Computed values

the reaction WOI2* → WI2* + O* on Si-terminated tetragonal WSi2(112) by optB88-vdW//rev-vdW-DF2 (remark: this method puts whole depositions too far uphill; the surface itself rearranges) → surface reaction energy ΔE, each adsorbate in its own cell -0.41 eV
amorphous Si3N4 with 4.3 NH2 and 4.3 NH per nm², reaction [C4H10N]H* + Ru(EtCp)2 → [C4H10N]Ru(EtCp)* + EtCpH (Ru(EtCp)2 = bis(ethylcyclopentadienyl)ruthenium) at a full inhibitor layer of butylamine (bound by BuNH2 → C4H11N*; 1.7 per nm²), 1.16 nm² cell by r2SCAN+rVV10 (remark: not checked against measurements; a spectator ligand has slipped on or left its metal; its edge-sharing tetrahedra may be unusually reactive; one patch of a glass that a learned potential made; other bonds change too; the slab has a lower form) → E(adsorbed products) − E(separated reactants) 2.01 eV